Simulation summary

Calculations on thermal ALD of Ru on Ru(10-15) from Ru(EtCp)(dmpd), then H2 (doses: 10 Pa for 2 s then 100 Pa for 10 s, with 5 s purges, dmpd: 2,4-dimethylpentadienyl) with a mean-field microkinetic model on r2SCAN+rVV10//rev-vdW-DF2 (worse than guessing on published processes) (remark: this model missed its lab check; every site acts as a step edge in the model; the precursor already loosens a ligand as it lands; the model has no sink for the precursor's carbon, so any that stays limits growth; no growth of Ru; that may be false, as this functional puts deposition too far uphill) yield a net areal density of Ru atoms added per cycle at 200 °C of 0.0083 atoms/nm².